Simulation summary

GaB₂NSb₂ (space group P3m1, trigonal) was studied in r2SCAN, where its bulk modulus B equals 104 GPa.
Within PBEsol, Si3As4 (space group P-43m) is found to have a volume per atom of 21.2 Å³/atom.
lead titanium bismuth selenide (Pb₂TiBiSe₆) (space group R3̄, rhombohedral) was studied in PBEsol, where its volume per atom equals 27.6 Å³/atom.
Within r2SCAN, the La-Fe-Sn compound La₃FeSn (space group P4mm, tetragonal) is found to have a volume per atom of 28.8 Å³/atom.
Al₂NiIr₂FeHf₂ (space group P4̄m2, tetragonal) was studied in r2SCAN, where its volume per atom equals 14.7 Å³/atom.
Within rVV10, C₆H₁₈Cr₂N₁₂ (space group R3̄, rhombohedral) (at 4 GPa) is found to have a calculated Eg of 1.37 eV.
the Fe-Pt-Pd compound Fe₂Pt₃Pd₇ (space group C2/m, monoclinic) was studied in SOGGA (remark: doubtful: it includes the strain energy of another functional's geometry), where its heat of formation equals -0.09 eV/atom.
Within PBEsol, Ruddlesden–Popper Zr₂Ba₃O₇ (remark: doubtful) is found to have a directional harmonic mean hole mass ⟨1/mh*⟩⁻¹ of 1.433 m_e.
Within vdW-DF2, the Mg-Zn-Al compound Mg₆ZnAl (space group Amm2, orthorhombic) (remark: doubtful: it includes the strain energy of another functional's geometry) is found to have a heat of formation of -0.03 eV/atom.
Within HSE06, LiAg2Cl3 (space group Cmmm) is found to have a calculated Eg of 2.58 eV.
Within HSE06, BaSrCa2Bi2O (space group I4mm) (on the lattice of BaSrCa2Sb2O) is found to have an effective mass of electrons of 0.19 m_e.
Within r2SCAN, Hf₄C₂AsS (space group P6̄m2, hexagonal) is found to have a heat of formation of -1.35 eV/atom.